First-principles data

(21-31) twin boundary of HCP Ti by r2SCAN meta-GGA (remark: this method missed its lab check; may depend on the cell's size) → interfacial energy of the grain boundary 0.654 J m-2, Vxs/A 0.03 Å
InGaZnO4 in P2/m, Re on Ga's site, Ga and Zn ordered in rows, charge +1, spin 3/2, about C1 symmetry, nucleus: Ga with 4 O at 1.88 to 1.92 Å, 3.18 Å from the atom with the most spin by PBEsol on HSE06 geometries → e²qQ/h for ⁶⁹Ga -11.2 MHz, Voronoi spin population of the atom 0.018 electrons
CuAu-type In0.5Ga0.5As, H–Sn defect pair (H_i–Sn_In), alternating In and Ga (001) planes (real alloy largely random), charge state 0 by r2SCAN meta-GGA → As Bader charge (mean of 3 atoms, 2.7 Å from defect centre) -0.67 e, Bader partial charge q on one indium atom lying 3.0 Å from the defect center 0.75 e, Ga Bader charge (mean of 2 atoms, 3.1 Å from defect centre) 0.70 e, Bader partial charge q on one arsenic atom lying 3.6 Å from the defect center -0.68 e, As Bader charge (mean of 2 atoms, 3.7 Å from defect centre) -0.68 e, Bader partial charge q on one arsenic atom lying 3.8 Å from the defect center -0.67 e
amorphous In-Ga-Zn-O (In:Ga:Zn = 2:1:3), Zn atom (bonded to 4 O and 1 H; to 4 O without the defect; 1.92 Å from the defect) at interstitial H (charge -1; as H on metal; nearest metals Zn at 1.5 Å, Zn at 1.8 Å, Zn at 1.9 Å, Zn at 2.9 Å and Zn at 3.4 Å) by r2SCAN meta-GGA (remark: such values missed their lab check; a learned potential made the glass; usually not the lowest form at this charge; includes a lasting rearrangement of the glass) → ⁶⁷Zn quadrupole coupling C_Q (eQV_zz/h) 17.0 MHz, EFG asymmetry parameter η 0.76
Nb2O5 in non-crystalline form, reaction Nb-O + CH3OH → Nb-OCH3 + H-O of one molecule with one Nb-O bond, on average for 3 bonds taken as representative by PBE0-D3(BJ) on r²SCAN+rVV10 geometries (remark: barely checked against measurements; a learned potential made the glass; probably about 0.2 eV too low, to judge by coupled cluster on molecules; the search is unsure in glasses with a metal; at some sites the attacked bond doesn't fully break; the search may have missed a lower form; at some sites it includes a lasting rearrangement of the glass) → ETS (vs. free gas + empty glass) 1.27 eV
GaN(10-10) (clean surface), C atom (in C4H10AlO; bonded to H, O and 2 C) of reacted AlMe2(OiPr) (split into C4H10AlO (on Ga and N) and CH3 (on Ga)), θ = 1.01 nm⁻² by r²SCAN ΔSCF on r²SCAN+rVV10 geometries (remark: not checked against measurements; other products may be lower) → ΔEB(C 1s) relative to C bound to H, O and 2 C in the free Me2Al(OiPr) molecule -0.26 eV, initial-state part of the C 1s shift (relative to C bonded to H, O and 2 C in gaseous AlMe2(OiPr)) 1.03 eV, final-state effect on the C 1s binding-energy shift with respect to C bonded to H, O and 2 C in gaseous dimethylaluminum isopropoxide -1.29 eV
4H-SiC(0001), with one H on each top Si atom, etch step (*C)2SiH2 + H(g) → (*C)SiH2• + *CH (H• breaking the Si-C back bond, from the C side; once the site has reacted with 1 H2), 0.98 nm² cell by r²SCAN+rVV10 (remark: not checked against measurements; on the hexagonally stacked one of this polytype's two terraces; other bonds change too) → relative energy of the product (separated reactants = 0) -0.49 eV
(111) face of bare aluminum, ordered monolayer of the phosphonic acid C6H7O3P (R-PO(OH)2 → RPO3* + H2, R = phenyl), coverage 4.84 molecules nm⁻², 2 per surface cell by optB88-vdW on rev-vdW-DF2 geometries (remark: this kind of calculation missed its lab check; such changes were mostly too negative; noisy by about 0.05 eV; a thicker slab binds a little more weakly; the molecules pull a cation off the surface, and may etch it) → work function change upon coating -1.74 eV
aqueous conversion of [Hf(C6H8N3O2)(OH)3(H2O)] (capped octahedral, singlet, ligand bound by 1 amine N, 1 carboxyl O and 1 ring N, protonated at ring N) to [Hf(C6H8N3O2)(OH)3] (octahedral, singlet, ligand bound by 1 amine N, 1 carboxyl O and 1 ring N, protonated at ring N), balanced by liquid water; ligand, in any protonation state: L-histidinate by r²SCAN-D4/SMD//B3LYP-D4 with no outer waters (remark: not checked against measurements) → standard Gibbs energy change (ΔG°, 25 °C) -17.5 kJ/mol
amorphous ternary oxide containing indium and zinc in a mole ratio of 5 to 1, In atom (bonded to 5 O; 2.87 Å from the defect) at interstitial H (charge -1; as a hydroxyl; nearest metals In at 2.4 Å, Zn at 2.5 Å, In at 2.7 Å, In at 2.9 Å and In at 2.9 Å) by r2SCAN meta-GGA (remark: such values missed their lab check, which had only other elements; a learned potential made the glass; it may ionize in a larger cell; metals trap two of the electrons, and in HSE06 such forms are almost never as stable as charge +1) → quadrupole coupling constant C_Q of ¹¹⁵In 126 MHz, EFG asymmetry parameter η 0.83
Si(100)-(2×1), with one Cl on each dimer atom, one impact of a neutral 50 eV Kr atom, incident along the normal, on a line that passes 1.91 Å from Si 1.2 Å below the top and 0.14 Å from Si 2.5 Å below the top, slab at 0 K, depths below the host's highest atom, negative above it by r²SCAN molecular dynamics (remark: one trajectory, not a mean) → E_kin,slab(t = 796.2 fs) 3.95 eV
amorphous ternary oxide containing indium and gallium in a mole ratio of 1 to 5, O atom (bonded to 3 Ga at 1.85 to 2.10 Å) (the lower in coupling of 2 such), defect-free, melt-quenched sample 6 by LAK on r²SCAN geometries (remark: such values missed their lab check; a learned potential made the glass) → ¹⁷O quadrupole coupling C_Q (eQV_zz/h) 4.11 MHz
beta-N4Si3, Rh at an interstitial site (Rh_i), charge -2, spin 1/2, about C3h symmetry, nucleus: N with 3 Si at 1.71 to 1.77 Å, 2.96 Å from the atom with the most spin, mean of 6 alike by r²SCAN on HSE06 geometries (remark: this charge is never the stable one; in a test radical the isotropic part was over 25% off the all-electron value) → a_iso(¹⁴N) 12.9 MHz, dipolar hyperfine coupling T of ¹⁴N (A∥ = A_iso + 2T) 1.61 MHz
β-Ga2O3 in C2/m, vacancy of Ga next to interstitial H, on the Ga site with 4 O neighbours at a mean 1.84 Å, net spin 2 μB at charge +2 and 1 μB at charge +1 by r2SCAN meta-GGA (remark: the same atoms are lower as another defect; one vibration describes it poorly; from an extrapolated curve; such values missed their lab check) → mean number of phonons emitted (Huang–Rhys factor) on relaxing in charge state +2 from the charge +1 geometry 49
fluorinated α-Al2O3(0001) with 10.2 F/nm², ligand transfer F* + AlCl(CH3)2 → CH3* + AlFCl(CH3), which hands CH3 to a top Al atom (originally bonded to 2 O and 2 F; already with 1 CH3 in place of as many F), cell area 1.37 nm² by rev-vdW-DF2//r²SCAN+rVV10 (remark: not checked against measurements; the starting surface has a lower form) → binding energy of the reactant on the surface before reaction (negative if bound) -1.47 eV, reaction energy before product desorption, relative to the separated reactants -0.13 eV
cubic O3Y2, Ni incorporated on the Y sublattice (Ni_Y), Y site, CN = 6 (O), d_avg = 2.28 Å, M = 1 μB (q = -2), 0 μB (q = -3), metastable at q = -2 by HSE06 hybrid DFT (remark: it has rearranged away from the named sites; the host also self-traps holes; such energies were too low in their lab check) → vertical emission energy for recombination of a valence band hole with the defect in charge state -3 4.06 eV
polar orthorhombic (Pca21) Hf0.75Zr0.25O2 with Gd on 6.25% of the cation sites and compensating vacancies on 1.56% of the O sites, mechanically free, single SQS configuration Hf23Zr7Gd2O63, uniform polarization flip, spacer layers turn polar and polar layers turn into spacers by r²SCAN+rVV10 (remark: 4f levels left out) → saddle-point volume per cation site 33.72 Å³, calculated energy gap (at the transition state) 4.2 eV
monoclinic HfO2 in P21/c, monoclinic, Li–N defect pair (Li_i–N_O), charge +1, spin 1/2, on the O site with 3 Hf at a mean 2.08 Å, about C1 symmetry, nucleus: Hf with 6 O at 2.07 to 2.23 Å, 1 N at 2.15 Å and 1 Li at 2.46 Å, 2.15 Å from the atom with the most spin by PBEsol on HSE06 geometries (remark: this charge is never the stable one) → Voronoi spin population of the atom -0.004 electrons
adsorbate-free Ge(100) with tilted dimers in a p(2×2) arrangement, band of the symmetric C-H stretch of CH3 bonded to Si (3 modes per cell) at the reacting site after the step SiMe3(NMe2) → SiMe3* + NMe2*, simulation cell of 1.3 nm² by r²SCAN+rVV10 (remark: the product may have lower forms) → mean internuclear distance r of the bonds taking part in the stretch 1.095 Å, interatomic force constant along the bond axis, from the Cartesian Hessian 29.8 eV/Å²
diffusion of the interstitial F along the Σ9 (221)[1-10] symmetric tilt grain boundary in CsCl-type RuAl by RPBE (remark: not checked against measurements) → segregation energy relative to the same defect in bulk RuAl (negative = favourable) -2.50 eV
insertion channel of the gas-phase SiF2 + Ti(CH3)Cl3 reaction leading to Ti(SiClF2)(CH3)Cl2 by ωB97M-V//ωB97X-D3(BJ) (remark: this method missed its lab check on transition metals' reaction enthalpies) → molar reaction enthalpy ΔrH at T = 298 K -41.2 kJ/mol, Gibbs free energy of reaction at 100 °C and 1 bar 19.6 kJ/mol, Gibbs free energy of reaction at 200 °C and 1 bar 37.1 kJ/mol, Gibbs free energy of reaction at 300 °C and 1 bar 54.6 kJ/mol, Gibbs free energy of reaction at 400 °C and 1 bar 72.0 kJ/mol
zinc-blende GaAs in F-43m, Be on Ga's site next to Si on Ga's site, in its lowest form at each charge by HSE06 hybrid DFT → relaxation volume in charge state 0 -16.9 Å³, (dE_f/dε_∥)_min over orientations, (001) biaxial strain, tension positive, q = 0 87 meV/%, biaxial strain coefficient of the defect formation energy ((001) plane, tensile positive), highest value over all orientations, charge state 0 89 meV/%, strain derivative of the defect formation energy under uniaxial tension along [110], charge state 0 43 meV/%
reaction of the HF2⁻ anion with Ga(OH)2(H2O)–NHGa(OH)2(H2O) (model compound for GaN) that cleaves the Ga–N linkage in water, 3 additional explicit water molecules, 1 M etchant, pathway in which the metal first binds the incoming group by ωB97M-V/C-PCM//B3LYP-D4 (remark: this method missed its lab check; includes the metal's uptake of water; the metal may hold too few waters; forms with a further bridge, which can be much lower, were left out) → Gibbs free energy of the first intermediate (bond intact, new non-water ligand on the metal) relative to the separated reactants at 25 °C -24.2 kJ/mol, relative Gibbs energy of TS2 at 25 °C (forming Ga–F bond, 2 H transfers, separated reactants = 0) -19.8 kJ/mol, Gibbs free energy of TS3 (Ga-N bond cleavage) relative to the separated reactants at 25 °C 1.5 kJ/mol
tetragonal SrTiO3 in I4/mcm, F on O's site next to Mg on Ti's site, charge 0, spin 1/2, on the O site with 4 Sr and 2 Ti at a mean 2.49 Å, about C1 symmetry, nucleus: O with 2 Ti at 1.92 to 2.07 Å and 2 Sr at 2.62 to 2.72 Å, 2.57 Å from the atom with the most spin by HSE06 hybrid DFT (remark: this charge is never the stable one; some of the distortion may be the host's own) → Fermi contact hyperfine coupling a_iso of ¹⁷O -19.3 MHz, ¹⁷O anisotropic HFCC A_aniso (A∥ = A_iso + 2A_aniso) -23.7 MHz, e²qQ/h for ¹⁷O -2.68 MHz, EFG asymmetry parameter η 0.58, Voronoi spin population of the atom 0.142 electrons, integrated s spin density inside the atomic PAW sphere 0.003 electrons
an O vacancy with added H near the interface of amorphous HfO2 on amorphous SiO2, 0.8 Å into the amorphous SiO2 from interface 1 by r2SCAN meta-GGA (remark: one site in one model; a metastable level in HSE06; the same calculation in HSE06 missed its lab check) → +1/0 CTL referenced to the VBM of amorphous HfO2 3.73 eV
a free-standing (001) film of 6 cation layers cut from polar orthorhombic (Pca21) ZrO2, polar axis c, 1×2 cell, with 2 × (OH⁻ added on the positive face and H⁺ added on the negative face), doped with 1 La for Zr and 1 interstitial H per 53 Å² cell, dopants in the outermost cation layer at the polarization's positive face by one-shot HSE06 on r²SCAN+rVV10 orbitals and geometries (remark: not checked against measurements) → doping reaction energy (reactants: H2O and hexagonal La2O3, by-product: monoclinic ZrO2) -1.637 eV per La
CH2CH2OH(ads) on Mo(110) with an initial EtCp coverage of 2.3 per nm², A = 1.75 nm² by rev-vdW-DF2 (remark: this method missed its lab check on clean surfaces; the clean surface was searched harder than the layer; the clean surface's cell may differ in width) → ΔΔE_ads vs. clean surface (positive = weaker binding) 0.82 eV
aqueous-phase reaction [TiO(H2O)5]²⁺ + C3H6O3 → [Ti(C3H5O3)(OH)(H2O)3]²⁺ + 2 H2O, ligand, in any protonation state: L-lactate by ωB97M-V/C-PCM//B3LYP-D4 with no outer waters (remark: not checked against measurements, and ωB97M-V/SMD's mean absolute error on binding constants is 9.3 log units) → log10 equilibrium constant (25 °C) 1.1
Zn2SnO4 (P4122) with 3.12% Cl substitution for O (1.5×10²¹ cm⁻³), periodic array of neutral dopants, site beside 3 Zn and 1 Sn, at the undoped r2SCAN lattice, site symmetry 1, no SOC by r2SCAN meta-GGA (remark: not checked against measurements) → ratio of free-electron concentration to dopant concentration 1
bond scission of adsorbed SiH2F that gives SiHF* and H* on platinum (111) by harmonic transition-state theory on optB88-vdW//rev-vdW-DF2 (remark: the same calculation in rev-vdW-DF2 missed its lab check on barriers; the saddle is mainly another motion than the bond's breaking) → log10(kf/s⁻¹) at 200 °C 11.9, log10(kf/s⁻¹) at 300 °C 11.9, log10(kf/s⁻¹) at 400 °C 12.0, log10 of the reverse rate constant in s⁻¹ at 300 °C, per site at unit coverages 3.6
the gas-phase ion-pair formation e⁻ + Y(NHMe)3 → Y(NHMe)2⁺ + NHMe⁻ + e⁻ by ωB97M-V//ωB97X-D3(BJ) (remark: not checked against measurements) → thermodynamic energy threshold E_thr at 0 K 8.66 eV
O vacancy close to the GaN(0001)/Al2SiO5 interface, interface 2 between GaN (N face, (000-1)) and amorphous Al2SiO5, 1.1 Å into the Al2SiO5 by TASK (remark: one site in one model; a metastable level in HSE06; the same calculation in HSE06 missed its lab check) → energy of the +1/0 transition level relative to the valence-band edge of GaN 1.30 eV